| formula | symmetry | system | theory | theoretical electronic band gap [eV] |
|---|---|---|---|---|
| Ca1 Co1 H6 Na1 | No. 216 | (110) facet, film 4.9 angstroms in thickness | HSE | 4.8 |
| ordered In₀.₅Ga₀.₅S₀.₅Se₀.₅ | No. 31 | (100) facet, film 9.7 angstroms in thickness | HLE16 | 1.5 |
| As2 Pt1 Sr1 | No. 63 | - | r²SCAN | 0.0 |
| AgCuAu2Sn2 | Cmme | (010) surface, 13.3 Å film | HSEsol | 0.0 |